First-principles data

Formula	Symmetry	Functional	Result
Sr3O(OH)4	P-3m1	r2SCAN+rVV10	formation energy -2.1 eV per atom
VMo$_2$S$_4$	C2/m, monoclinic	r2SCAN meta-GGA	formation energy -1.0 eV per atom
NaLi$_3$Tl$_2$Bi$_2$	P-3m1, trigonal	r2SCAN+rVV10	formation energy -0.4 eV per atom
Ni$_3$IrO$_5$	Cmcm, orthorhombic	r2SCAN+U	density 7.91 g/cm³; energy above competing phases 313 meV/atom; states at Fermi level 0.28 per eV per atom